* gallium monoxide (space group Imm2): self-consistent phonons (a learned potential corrected by r2SCAN+rVV10, on DFT's structure as the potential relaxed it when warm) vibrational free energy at 600 K by SCPH in a potential corrected to r2SCAN -56.6 meV per atom, volume at 600 K by SCPH in a potential corrected to r2SCAN 15.21 Å³ per atom, anharmonicity σ at 600 K by SCPH in a potential corrected to r2SCAN+rVV10 0.284